{"compound": "H2 adsorbed on Ru(10-15) precovered with 11.8 O per nm²", "system": "1.35 nm² cell", "method": "optB88-vdW//rev-vdW-DF2", "remark": "the same calculation in rev-vdW-DF2 missed its lab check on clean surfaces; it may split as it lands; the search may have missed a lower arrangement of the layer", "change in adsorbate binding energy from the clean surface (positive = weakened, negative = strengthened) [eV]": 0.30}
{"compound": "adsorbed MoCl5 on Mo(110) with preadsorbed O at 6.2 atoms/nm²", "system": "lateral cell area: 1.12 nm²", "method": "optB88-vdW//rev-vdW-DF2", "remark": "the same calculation in rev-vdW-DF2 missed its lab check on clean surfaces; the layer rearranges into a higher form than its reference, and a lower one may exist; it may split as it lands; an adsorbed state may be short-lived", "change in adsorbate binding energy from the clean surface (positive = weakened, negative = strengthened) [eV]": 1.02}